1. Hf6Co23 [Fm-3m]: DFT-r2SCAN maximum atomic magnetic moment μ_max 2.15 Bohr magnetons, magnetization 1.05 T, spin polarization ratio at the Fermi energy (absolute value) 29 %, ferromagnetic stabilization energy relative to the lowest competing magnetic order 53 meV per magnetic atom; vs measured: saturation moment per atom 0.523 μB (Th6Mn23 type)